Task: estimate the hybrid DFT (HSE06) result for a (110) slab of MgCdSSe [Pmn2_1, orthorhombic] (10.8 Å thin film).
Answer: calculated band gap 2.95 eV

Task: estimate the BEEF-vdW result for Mn2FeB2 [P4/mbm] (remark: doubtful: it includes the strain energy of another functional's geometry).
Answer: formation energy -0.38 eV/atom